First-principles data

## AlxGa1−xN (x = 0.1875)/InxAl1−xN (x = 0.25), strained to Al0.1875Ga0.8125N (0001)
HSE06 with spin–orbit coupling results
calculated band gap of Al0.1875Ga0.8125N: 3.60 eV
calculated band gap of In0.25Al0.75N: 3.57 eV

## KNbO3/YSc0.5Lu0.5O3 on LaScO3(001)
a dielectric-dependent hybrid with spin–orbit coupling results
calculated band gap of KNbO3: 2.79 eV
calculated band gap of YSc0.5Lu0.5O3: 6.63 eV

## Si/Si1−xSnx (x = 0.09375), strained to Ge (001)
HSE06 with spin–orbit coupling results
calculated band gap of Si: 0.469 eV

## AlxGa1−xN (x = 0.0625)/InxAl1−xN (x = 0.25), strained to GaN (0001)
HSE06 with spin–orbit coupling results
calculated band gap of Al0.0625Ga0.9375N: 3.35 eV
calculated band gap of In0.25Al0.75N: 3.57 eV

## AlxGa1−xN (x = 0.1875)/In0.25Al0.6875Ga0.0625N, strained to Al0.1875Ga0.8125N (10−10)
HSE06 with spin–orbit coupling results
calculated band gap of Al0.1875Ga0.8125N: 3.62 eV
calculated band gap of In0.25Al0.6875Ga0.0625N: 3.63 eV

## Al0.1875Ga0.8125N/In0.375Al0.625N on GaN(10−10)
HSE06 with spin–orbit coupling results
calculated band gap of Al0.1875Ga0.8125N: 3.50 eV
calculated band gap of In0.375Al0.625N: 2.91 eV

## GaN/In0.25Al0.125Ga0.625N, strained to In0.25Al0.125Ga0.625N (10−10)
HSE06 with spin–orbit coupling results
calculated band gap of GaN: 2.81 eV